First-principles data

PBEsol run on tetragonal intermetallic MnSn2 (I4/mcm, tetragonal) finished: net spin moment = 0.7 Bohr magnetons per atom
rVV10 run on V2Cl2FBr3, isolated sheet (remark: doubtful) finished: vacuum work function = 5.9 eV
PBE run on NaBiSe2 (R3m), (11-20) surface, 7.4 Å film (remark: doubtful: it includes the strain energy of another functional's geometry) finished: E_surf = 0.1 J/m2
HSE06@PBE run on zinc-blende MgSe (1 1 0) (F-43m, cubic), 8.4 Å film finished: calculated band gap = 3.7 eV; vs measured: bulk MgSe (zinc blende, F-43m): band gap 4.05 eV (300 K)
HSE06@PBE run on monoclinic Cd3Se2Te (P21, monoclinic) finished: calculated largest Eg near the Fermi energy = 1.008 eV, calculated HOMO-LUMO energy gap ΔEHL = 1.008 eV
PBEsol run on aurostibite (AuSb2), As atom occupying a Sb lattice site, 1 in 16 finished: length of lattice vector a = 6.644 Å, doped-site bond distance d_avg, averaged over the 4 nearest neighbours = 2.677 Å, relative change in mean atomic volume = -1.237 %
PBE+D3 run on trigonal Cu4Cl3Br (P3m1, trigonal), S atom occupying a Cl lattice site (site 3 of 3), 1 in 12 (remark: doubtful: it includes the strain energy of another functional's geometry) finished: substitution energy E_sub = 0.1 eV
PBEsol run on Fe6PtAu (P4/mmm), neutral Fe vacancy (next to 8 Fe and 4 Pt), 32-atom cell finished: DOS near EF (about ±0.4 eV) = 1.039 states/eV per atom, spin polarization near the Fermi level = -49.07 %, net spin magnetic moment per cell = 62.49 Bohr magnetons, maximum site-projected spin moment = 2.711 Bohr magnetons
vdW-DF2 run on HfZrPtS6 (hafnium zirconium platinum sulfide), neutral S-on-Pt antisite defect in a sheet, 36-atom cell finished: calculated largest Eg near the Fermi energy = 1.389 eV, calculated HOMO-LUMO energy gap ΔEHL = 1.389 eV
PBE run on rhombohedral BaTiNi2Sb2 (barium titanium nickel antimonide) (R3m, rhombohedral), (11-20) surface, 6.4 Å film (remark: doubtful: it includes the strain energy of another functional's geometry) finished: E_surf = 0.9 J/m2
SevenNet-l3i5 (machine-learned potential) run on B2 RuZr (Pm-3m), (110) surface, 9.1 Å film finished: E_surf = 1.8 J/m2
PBE+D3(BJ) run on trigonal TiSnS4 (titanium tin sulfide) (P-3m1, trigonal), neutral Sn monovacancy, 24-atom cell finished: average outward relaxation of the first-neighbor shell around the defect = -0.276 Å, largest displacement of a host atom = 1.747 Å